- OH-terminated a-WO3 (4.1 OH/nm²) as a model for tungsten native oxide, reaction O-H* + MoCl5 → O-MoCl4* + HCl at a full inhibitor layer of butylphosphonic acid (bound by BuPO3H2 + OH* → PC4H10O3* + H2O; 1.4 per nm²), less one molecule per cell,, 1.46 nm² periodic slab, gas held at 10 Pa: transition-state theory on rev-vdW-DF2//r²SCAN+rVV10 (remark: not checked against measurements; one patch of a glass that a learned potential made; with estimated vibrations) log10 of the net rate per site in s⁻¹, ignoring competing reactions (250 °C) 1.2, log10 of the net rate per site in s⁻¹, ignoring competing reactions (400 °C) 0.7, log10 of the net rate per site in s⁻¹, ignoring competing reactions (550 °C) 0.4
- diamond cubic elemental silicon (space group Fd-3m, no. 227), complex formed by substitutional Al and substitutional Au, charge +1, spin 1/2, about Cs symmetry, nucleus: Si with 4 Si at 2.35 to 2.36 Å, 3.77 Å from the atom with the most spin: HSE06 (remark: the isotropic part lacks core polarization) isotropic ²⁹Si hyperfine coupling a -9.31 MHz, axial ²⁹Si hyperfine coupling b (A∥ = a + 2b) -3.26 MHz
- peroxide-type STH defect (q = +2) in a-InGaZnO (In/Ga/Zn = 5/1/3), Fermi level at the conduction band minimum, against the perfect film: HSE06 (remark: a learned potential made the glass; not checked against measurements, and a related check on crystals missed) standard deviation over sites at the top of the valence band of the formation energy (charge +2) 0.26 eV
- InGaZnO4 (space group P2/m), Ir on Ga's site, Ga and Zn ordered in rows, charge +1, spin 1/2, about Cs symmetry, nucleus: O with 1 Ga at 1.89 Å, 1 Ir at 1.94 Å and 1 Zn at 2.06 Å, 1.94 Å from the atom with the most spin, mean of 2 alike: HSE06 isotropic ¹⁷O hyperfine coupling a -45.1 MHz, axial ¹⁷O hyperfine coupling b (A∥ = a + 2b) -14.7 MHz, quadrupole coupling eQVzz/h of ¹⁷O 7.94 MHz, field-gradient asymmetry η 0.37, net spin on the atom (in its Voronoi cell) 0.086 electrons, net s spin on the atom (in its PAW sphere) 0.005 electrons
- Ru(10-15) with adsorbed CH2C(C)CC(CH)CH2: rev-vdW-DF2 shortest bond from adsorbate C to surface Ru 1.96 Å, longest C-C bond length within the adsorbate 1.47 Å
- Mo(110)-(2×1)-O (θ = 1/2, 3-fold hollow sites), Mo atom (bonded to 5 Cl) of intact adsorbed MoCl5, 0.89 nm⁻² coverage: RPBE ΔSCF on r²SCAN+rVV10 geometries (remark: its lab check passed, but had no case like this; partly dissociated, with a bond stretched by over 18%; at best metastable, as a reacted form is lower; about the mean of a spin-split line; less sure for a transition metal in a compound) core-level Mo 3d5/2 binding energy (from the Fermi level, calibrated to one measured line) 228.97 eV, core-level Mo 3d5/2 binding-energy shift (relative to the substrate's own line) 1.07 eV
- gas-phase electron-impact dissociative ionization C2F3Br + e⁻ → F⁺ + CFBrCF + 2e⁻, parent molecule: bromotrifluoroethylene: ωB97M-V//ωB97X-D3(BJ) thermochemical threshold energy at 0 K 22.90 eV
- amorphous indium-gallium oxide (1:5 In:Ga), Ga atom (neighbours O at 1.92, 1.95, 1.97, 1.99, 2.10 and 2.32 Å; nearest metal Ga at 3.13 Å), undefected host, quenched structure no. 2: r²SCAN ΔSCF (remark: not checked against measurements; a learned potential made the glass) core-level Ga 2p binding-energy shift (relative to its element's mean in the defect-free film) 0.30 eV
- 4L-WSe2 in the AbA-BcB-AbA-BcB configuration, anion positions in capital letters, lowest atomic plane first: rev-vdW-DF2 (remark: not checked against measurements) mean electrostatic potential at layer 2's atoms minus layer 1's (from the bottom) -41.0 mV, mean electrostatic potential at layer 3's atoms minus layer 2's (from the bottom) 50.3 mV, mean electrostatic potential at layer 4's atoms minus layer 3's (from the bottom) -60.9 mV
- gaseous La(iPr-fmd)2⁻, singlet, anion of: bis(N,N'-diisopropylformamidinato)lanthanum: ωB97X-D3(BJ) zero-point energy 11.747 eV
- Cu atom occupying an Ru site in amorphous Ru50Ta50, averaged over the different sites: RPBE on r²SCAN geometries (remark: the same calculation in r2SCAN missed its lab check; a learned potential made the glass; only 2 sites gave a value; sites were chosen for an easy hop of the host's atom) activation energy of the vacancy hop relative to Ru's own (barrier difference less binding) 0.03 eV
- a shorted capacitor of wurtzite Al0.75Sc0.25N (0001) between B-ended ZrB2(0001) electrodes, 8 cation planes thick, ordered alloy with zigzag chains of the rarer cation, AlB2-type ZrB2 strained to fit the film, abrupt single-domain model: RPBE on r²SCAN+rVV10 geometries (remark: the same calculation in r2SCAN+rVV10 missed its lab check; includes any change in the interface's bonding) change in the electron barrier on polarization switching (pointing away from the electrode minus toward it) -1.12 eV
- product complex of the gas-phase ligand exchange Ni(tmeda)Cl2 + AlH3 → NiH(tmeda)Cl + AlH2Cl, triplet; tmeda: tetramethylethylenediamine: PW6B95-D3(BJ)//ωB97X-D3(BJ) (remark: not checked against measurements) enthalpy at 298 K relative to the separated reactants -150.1 kJ/mol
- the gas-phase reaction SiF3(OSiH3) → SiF3 + OSiH3: a collision-limit estimate on CCSD(T)//PBE0-D3(BJ) (remark: not checked against measurements) log10 of an upper bound on the high-pressure rate constant in s⁻¹ (200 °C) -49.1, log10 of an upper bound on the high-pressure rate constant in s⁻¹ (300 °C) -37.4, log10 of an upper bound on the high-pressure rate constant in s⁻¹ (400 °C) -29.1
- gaseous WCp(CO)2, name: dicarbonyl(cyclopentadienyl)tungsten: binary-encounter-Bethe (BEB) theory on Hartree-Fock orbitals with an ωB97M-V threshold (remark: not checked against measurements; Hartree-Fock's electronic state may differ from DFT's; a ground state's spin is unsure) peak total electron-impact ionization cross section 20.6 Å², electron energy at the peak of the ionization cross section 78 eV
- initially bare Ge(100), with buckled dimers (p(2×2)), after adsorbing 12.5 Cl per nm², 1.28 nm² cell: r²SCAN+rVV10 (remark: a rebuilt layer, which a real surface needn't reach) mean Bader charge (added Cl bonded to 1 Ge) -0.52 e, mean Cl-Ge bond length (added Cl bonded to 1 Ge) 2.166 Å